First-principles data

When rhombohedral Sn2HfSiO6 (R3) (under biaxial strain of -2% in the (0001) plane) is calculated with G0W0+BSE, the energy of the lowest bright exciton is 4.389 eV and the refractive index at 589 nm with excitons is 2.170.
We ran rev-vdW-DF2 on Cu3Au-type TaIr3 (pressurized to 8 GPa) (remark: without LO-TO splitting) and found that its highest zone-center phonon frequency is 187 cm-1.
When hexagonal Ta2Zr3VN6 (P-6m2) is calculated with optPBE-vdW, the density of states within about 0.4 eV of the Fermi level is 0.434 states/eV per atom.
We ran PBEsol on K2ScSbTe3S (Pm) (-1.2% uniaxial strain along [001]) and found that its volume is 30.7 Å³/atom.
When rhombohedral ZrNb4VN6 (R3) is calculated with PBEsol, the formation energy is -1.37 eV/atom.
When orthorhombic ordered Cd0.5Hg0.25Zn0.25Se0.75S0.25 (Pmm2) is calculated with PBEsol, the calculated band gap is 0.17 eV.
When trigonal KMgPCl6 (P312) (under biaxial strain of +1.2% in the (10-10) plane) is calculated with PBEsol, the static dielectric constant is 18.0.
When tetragonal La3YSc4Sb4 (I4mm) (under +5.4% shear between [001] and [100]) is calculated with HISS, the calculated band gap is 0.00 eV.